With r2SCAN+rVV10, we obtain for Ge_O in zircon-type YVO4 (1 in 24) a total magnetization of the cell of 2 μ_B and a largest single-site spin moment (m_max) of 0.692 μ_B.